First-principles data

| formula | space group | system | theory | thermoelectric power at 900 K and a carrier density of 1e+18 cm⁻³ [μV/K] | thermoelectric power at 900 K and a carrier density of 1e+19 cm⁻³ [μV/K] | thermoelectric power at 900 K and a carrier density of 1e+20 cm⁻³ [μV/K] | thermoelectric power at 900 K and a carrier density of 1e+21 cm⁻³ [μV/K] |
|---|---|---|---|---|---|---|---|
| CdZnSe2 | P3m1 | holes | HSE06+SOC | 646 | 449 | 264 | 116 |
| Mg2HgTe3 | Cc, No. 9 | holes | r2SCAN+SOC | 667 | 469 | 275 | 105 |